Compound & Space group & System & Functional & Remark & Result \\
\hline
Si(100)-(2×1) with F-saturated dimers (1 F on each dimer Si) & - & one impact of a neutral 5 eV F atom, incident along the surface normal, aim point 0.1 Å from the topmost Si, trajectory 0.59 Å from F (1.5 Å above the top) and 0.10 Å from a top Si, T = 0 K & r2SCAN+rVV10 on r2SCAN geometries & not checked against measurements; one trajectory, not a mean & lasting energy change (of the relaxed slab holding the F and whatever left it, at rest, over the untouched slab and the free projectile) -3.96 eV \\
gas-phase protolysis Ru(CH2CHCH2)2(cod) + HI → Ru(CH2CHCH2)(cod)I + CH3CHCH2 & - & cod: 1,5-cyclooctadiene & ωB97M-V//ωB97X-D3(BJ) & this method missed its lab check on transition metals' reaction enthalpies & reaction enthalpy at 298 K -32.4 kJ/mol; Gibbs energy of reaction at 100 °C and 1 bar -56.5 kJ/mol; Gibbs energy of reaction at 200 °C and 1 bar -62.1 kJ/mol; Gibbs energy of reaction at 300 °C and 1 bar -67.5 kJ/mol; Gibbs energy of reaction at 400 °C and 1 bar -72.5 kJ/mol \\
Mo-segregated Ir(111)/wz-AlN(000$\bar{1}$) coincidence interface, N-terminated & - & area per solute 0.77 nm², supercell with 4:3 surface cells, rotation angle 30°, in-plane strains in AlN of 1% and 1% & r2SCAN meta-GGA & not checked against measurements; an idealized interface, with no sites tried inside the AlN; the fracture surfaces are metastable & free-surface segregation energy from a substitutional site in bulk Ir (negative if bound) (solute on the Ir fracture surface) -0.21 eV \\
reaction Zr(N(CH3)2)4* → Zr(N(CH3)2)3* + N(CH3)2* on Al-terminated D023-ZrAl3(110) & - & - & RPBE//rev-vdW-DF2 & - & activation barrier from the adsorbed reactant 0.27 eV; energy of the transition state relative to the gas-phase reactant 0.10 eV \\
Cu(111) (clean surface) & - & C atom (in C10H14CuO4; bonded to 3 H and C; one of 4 alike) of the adsorbed product of the step Cu(acac)2 → Cu(acac)* + acac*, at a coverage of 1.14/nm² & r2SCAN+rVV10 & the product may have lower forms & bond length C-H 1.09 Å; bond length C-C 1.50 Å; height above the adsorbate-free surface's top heavy atom 3.7 Å \\
(101) surface of α-cristobalite SiO$_2$ with a single-silanol density of 4.9 nm⁻² & - & etch step (*NH)SiF3 + HCl(g) → *NH2 + SiClF3(g) (HCl breaking the last Si-N back bond), simulation cell of 1.63 nm² & rev-vdW-DF2//r2SCAN+rVV10 & not checked against measurements; the reference surface relaxed to a lower form & adsorption energy before reaction (negative if bound) -0.39 eV; reaction energy (from the separated reactants to the separated products) -0.05 eV; reaction energy (from the separated reactants to the adsorbed products, before desorption) -0.30 eV; desorption energy of the gaseous product 0.25 eV \\
non-crystalline In-Zn oxide of metal composition In:Zn = 5:1 & - & O atom (neighbours Zn at 1.92 Å (which has 4 O), In at 2.08 Å (5 O), In at 2.26 Å (6 O); 2.75 Å from the defect) at an O vacancy with one H 2.6 Å away (charge 0; as H on metal; the missing O was bonded to 3 In; the metals nearest to the vacant site are In at 2.0 Å, In at 2.1 Å, In at 2.3 Å, Zn at 3.3 Å and Zn at 3.3 Å) & HSE06 on r2SCAN geometries & not checked against measurements; a learned potential made the glass; it may ionize in a larger cell; this form is never the stable one in HSE06 & isotropic ¹⁷O hyperfine coupling -47.9 MHz; principal ¹⁷O hyperfine value (smallest in size) -36.8 MHz; principal ¹⁷O hyperfine value (middle in size) -37.8 MHz; principal ¹⁷O hyperfine value (largest in size) -69.0 MHz \\
the aqueous cleavage of the Ge-Ge bond of GeH2(GeH3)-GeH3 (a cluster model of germanium) by water & - & 6 further explicit waters, in pure water, direct path with no adduct & r2SCAN-D4/SMD//B3LYP-D4 & this method missed its lab check; rough, as its top isn't a saddle; ωB97M-V's barriers for Ge and SiGe are far above those from measured etch rates & Gibbs energy barrier at 25 °C (largest rise from the reactants or any minimum reached first) 158.3 kJ/mol; log10 of the Eyring rate per bond in s⁻¹ (25 °C, in pure water) -14.9 \\
a regular Si-Si bond with added NH near the interface of Si4O5N2 on Si(001) & - & 0.1 Å into the amorphous Si4O5N2 from interface 2 & HSE06 hybrid DFT & one site in one model; one charge is only metastable; a lower structure may be missing; the passivant doesn't stay bonded at the defect; the defect moves or rebonds away from this site; this method missed its lab check & transition level above valence band of Si (+2/0) -0.51 eV; transition level above valence band of Si (+1/0) -1.22 eV \\
Al$_4$Sb$_3$As & #215 & $\mathrm{Sr_{Al}}$, alloy with an ordered atomic arrangement & r2SCAN+rVV10 & - & distance from the Sr atom to its nearest neighbour, As (charge 0) 2.86 Å; displacement of the Sr atom from the lattice site (charge 0) 0.87 Å; distance from the Sr atom to its nearest neighbour, As (charge -1) 2.94 Å; displacement of the Sr atom from the lattice site (charge -1) 0.70 Å \\
wurtzite zinc oxide & #186 & ($\mathrm{Sn_{Zn}}$–$\mathrm{Cu_{Zn}}$) defect complex, charge +2, spin 1/2, about C1 symmetry, nucleus: O with 1 Cu at 1.90 Å and 3 Zn at 1.97 to 2.00 Å, 1.9 Å from the atom with the most spin & r2SCAN on HSE06 geometries & - & quadrupole coupling eQVzz/h of ¹⁷O -1.42 MHz; net spin on the atom (in its Voronoi cell) 0.073 electrons \\
a shorted capacitor of polar (Pca21) Hf0.5Zr0.5O2 (001) between Mo(110) electrodes & - & 8 cation planes thick, ordered alloy, at +2% biaxial strain, bcc Mo strained to fit the film, abrupt single-domain model, polarization counted from cubic fluorite & RPBE on r2SCAN+rVV10 geometries & the same calculation in r2SCAN+rVV10 missed its lab check; includes any change in the interface's bonding & change in the electron barrier on polarization switching (pointing away from the electrode minus toward it) -0.15 eV \\